Computed values

[hybrid DFT (HSE06)] CaRhGeSi₂ (#107), on the lattice of SrRhGeSi2: density of states within about 0.2 eV of the Fermi level = 0.304 states/eV per atom
[AM05] HfZr₂TiN₄ (#47): density of states within about 0.2 eV of the Fermi level = 0.344 states/eV per atom
[hybrid DFT (HSE06)] Ta2IrPtCu2Al2 (P-4m2), on the lattice of Zr2IrPtCu2Al2: density of states within about 0.2 eV of the Fermi level = 0.336 states/eV per atom
[rMS-RPBEl] Mo₂Si (#140): density of states within about 0.2 eV of the Fermi level = 0.742 states/eV per atom
[r²SCAN+rVV10] CrGa2Se4 (P-3m1), on the lattice of CrGa2S4: density of states within about 0.2 eV of the Fermi level = 0.396 states/eV per atom, spin polarisation near the Fermi level = 69.61 %, largest spin moment on one atom = 3.406 μB
[optPBE-vdW] Ta₂Mo₂C₃ (#160): density of states within about 0.2 eV of the Fermi level = 0.481 states/eV per atom
[mBEEF] CuAl2-type Ta₂Ni: density of states within about 0.2 eV of the Fermi level = 0.965 states/eV per atom
[DFT-LDA] Sn₂TaSe₄Te₂ (#12): density of states within about 0.2 eV of the Fermi level = 0.510 states/eV per atom
[DFT-LDA] Ir₂CoNi (#12), +1.5% uniaxial strain along [100], other dimensions held: density of states within about 0.2 eV of the Fermi level = 1.531 states/eV per atom, mean Fermi velocity = 3.022 10⁵ m/s, spin polarisation near the Fermi level = -10.22 %, largest spin moment on one atom = 1.448 μB
[r²SCAN+SOC] Zr₂AgAl (#123), +0.5% uniaxial strain along [110] (remark: doubtful: the average over energy may be far from the value at the Fermi level itself, and can even change the other way): density of states within about 0.2 eV of the Fermi level = 0.802 states/eV per atom
[DFT (r2SCAN)] CaAgGa2Si (Imm2): density of states within about 0.2 eV of the Fermi level = 0.201 states/eV per atom, Drude plasma energy (mean over directions) = 4.758 eV, resistivity times mean free path, ρλ (mean over directions) = 20.26 10⁻¹⁶ Ω m²
[r²SCAN+D3(BJ)-ATM] rhombohedral Sb (R-3m), +1% biaxial strain in the (11-20) plane (remark: doubtful: the k-mesh, or the interpolation on it, may be too coarse): density of states within about 0.2 eV of the Fermi level = 0.053 states/eV per atom
[MS-PBEl] Zr₂TaMo₃ (#10): density of states within about 0.2 eV of the Fermi level = 1.050 states/eV per atom
[OFR2] tetragonal VIr, -0.5% biaxial strain in the (100) plane: density of states within about 0.2 eV of the Fermi level = 1.059 states/eV per atom, mean Fermi velocity = 4.457 10⁵ m/s, energy relative to the unstrained cell = 1.376 meV/atom, mean in-plane stress, positive in tension = -3.022 GPa
[HISS+SOC] NbMoSe₃Te (#156), -3% biaxial strain in the (0001) plane: density of states within about 0.2 eV of the Fermi level = 0.348 states/eV per atom
[rSCAN] Ti (P6/mmm), +1.2% uniaxial strain along [1-100] (remark: doubtful: the average over energy may be far from the value at the Fermi level itself, and can even change the other way): density of states within about 0.2 eV of the Fermi level = 0.837 states/eV per atom